Calculated properties

compound & symmetry & case & theory & remark & result \\
\hline
Ag$_{7}$Al(100) slab & I4/mmm & film 4.0 angstroms in thickness & r2SCAN+SOC & - & computed electronic band gap 0.00 eV \\
BiBrSr$_{4}$Te$_{2}$ & I4/mmm & selenium atom occupying a bromine lattice site, on 1 of 4 sublattice sites & r2SCAN & - & lattice parameter a 6.672 Å; cell length c 13.39 Å; mean dopant–neighbour distance over the 6 closest atoms 3.209 Å; relative variation of the volume per atom -0.785 % \\
Al$_{7}$GeIn$_{4}$P$_{12}$ & P1 & pair in the middle configuration & HSE06 & - & d$_{min}$(Ge–Ge) 5.547 Å \\
Ge$_{2}$Rh$_{4}$Y(001) slab & P4$_{2}$/mnm & film 5.8 angstroms in thickness & PBEsol & - & surface energy σ 2.18 J m-2 \\
PoZr(10$\bar{1}$0) slab & P6$_{3}$/mmc & film 9.8 angstroms in thickness & r2SCAN+SOC & - & vacuum work function 3.63 eV \\
Ca$_{3}$O$_{4}$Zn & Pmn2$_{1}$ & neutral missing oxygen atom (site 2 of 3), cell size N$_{atoms}$ = 32 & GW (G0W0@PBEsol) & - & computed largest spacing between adjacent energy levels near the Fermi level 2.509 eV; computed energy gap between occupied and unoccupied states 2.509 eV \\
InMn$_{2}$O$_{6}$Ta & R3 & nitrogen atom occupying an oxygen lattice site (site 1 of 2), on 1 of 24 sublattice sites & PBEsol+DMFT & - & highest long-lived on-site d-electron moment in the paramagnetic (PM) phase 4.834 μB; largest unscreened (instantaneous) d-shell local moment 4.851 μB \\
BaI4 & P-1 & (100) surface, 11.5 Å film & r2SCAN+D3(BJ)-ATM & doubtful: it includes the strain energy of another functional's geometry & surface energy σ 0.21 J m-2 \\
PdZrMoSe6 & Cm & - & HSE06 & - & average DOS within approximately ±0.4 eV of the Fermi level 0.167 states/eV per atom \\
KNaTeBr6 & P312 & (11-20) surface, 11.0 Å film & PBEsol & - & computed electronic band gap 1.06 eV \\
GeSe & R$\bar{3}$m & two-dimensional crystal, 3-layer slab & r2SCAN+rVV10 & - & ⟨d$_{NN}$⟩ 2.543 Å; vertical height h between the lowest and highest atoms 9.247 Å; average interlayer distance d 3.936 Å \\
C$_{4}$Ti$_{3}$W(100) slab & I4/mmm & film 8.6 angstroms in thickness & r2SCAN & - & computed electronic band gap 0.00 eV \\
wurtz-kesterite CoLi$_{2}$S$_{4}$Sn & - & - & r2SCAN+rVV10 & - & maximum site-projected spin moment 2.462 μB \\
F$_{6}$Na$_{2}$Sn & P$\bar{3}$1m & chlorine atom occupying a fluorine lattice site, on 1 of 36 sublattice sites & r2SCAN & doubtful: the cell isn't fully relaxed & ΔE$_{sub}$ 2.52 eV \\
Ge$_{3}$MoNb$_{4}$ & C2/c & neutral germanium on the molybdenum site, cell size N$_{atoms}$ = 32 & PBEsol+DMFT & - & highest long-lived on-site d-electron moment in the paramagnetic (PM) phase 0.105 μB; largest unscreened (instantaneous) d-shell local moment 1.758 μB \\
Ba4Ca5Se3Te6 & C2 & - & r2SCAN & - & orientationally averaged effective hole mass (harmonic average) 0.441 m0; formation energy referenced to the P$\bar{3}$m1 phases of Ca$_{3}$SeTe$_{2}$ and Ba$_{3}$SeTe$_{2}$ 53.08 meV per atom \\
Sr2PdCu3Sn4 & P-4m2 & neutral Pd-on-Sn antisite (site 2 of 3), 30-atom cell, from the pure elements & HSE06 & doubtful: it includes the strain energy of another functional's geometry & E$_{form}$ -0.31 eV \\
CrITe$_{2}$ & C2/m & two-dimensional crystal, 1-layer slab & HISS & - & net magnetization 0.75 μB per atom \\
CdCu$_{2}$SiTe$_{4}$ & Pmn2$_{1}$ & - & HSE06 & - & computed electronic band gap 1.40 eV \\
Al$_{4}$As$_{6}$GaIn & P3m1 & neutral arsenic on the indium site, 48-atom supercell, elemental reference states & PBEsol & - & E$_{form}$ 1.27 eV \\
Al$_{2}$Co$_{4}$NiPt & C2/m & neutral cobalt on the aluminum site, 32-atom supercell, elemental reference states & r2SCAN & doubtful: it includes the strain energy of another functional's geometry & E$_{form}$ 0.89 eV \\
1T-SiTe2 & P-3m1 & Mn substituting for Si, 1 in 9 & LDA & - & spin polarization P close to the Fermi level -6.14 %; maximum site-projected spin moment 2.731 μB \\
TiP2O6F2 & P-3m1 & sheet, 3 layers & LDA & - & ionization energy 8.02 eV \\
MgO$_{2}$Zn & Pna2$_{1}$ & - & r2SCAN & - & ΔE$_{f}$ -2.30 eV per atom \\